First-principles data

Task: estimate the r²SCAN+D3(BJ) result for In2AsP (P3m1).
Answer: ω_max(Γ) of the simulation cell 327.8 1/cm

Task: estimate the DFT-PBEsol result for Sn replacing Ga in GaAlO3 (R-3) (1 of 8 replaced).
Answer: length of lattice vector a 4.937 angstrom, lattice parameter c 13.37 angstrom, average bond length at the dopant site (6 nearest neighbors) 2.172 angstrom and relative variation of the volume per atom 2.935 %

Task: estimate the DFT-r2SCAN result for Ge3Sn3N8 (Pm).
Answer: formation energy from the elements 0.08 eV per atom

Q: What does DFT-PBEsol give for a neutral N vacancy (site 4 of 4) in GaSc5N6 (P-6m2) (36-atom cell, from the pure elements)?
A: The formation energy is 2.46 eV.

Task: estimate the r²SCAN+D3(BJ) result for a 2D slab of rhombohedral bismuth telluride (R-3m) (thickness of 2 layers).
Answer: ionization energy 5.26 eV
Measurements on Bi2Te3 (R-3m) find an ionisation energy of 5.3 eV (photoemission threshold).

Q: What does DFT-PBE give for Sr replacing La in LaPd2Sb2 (P4/nmm) (1 of 6 replaced)?
A: The mean density of states in a window of roughly ±0.4 eV centred on EF is 0.391 states/eV per atom.

Q: What does DFT-PBEsol give for fluorite-type lanthanum dihydride(311) surface (Fm-3m) (t_film = 10.1 Å)?
A: The mean density of states in a window of roughly ±0.2 eV centred on EF is 0.381 states/eV per atom.

Q: What does DFT-PBEsol give for a (110) surface slab of aluminum antimonide (AlSb) (roughly 9 angstroms thick)?
A: The ionization energy is 4.87 eV.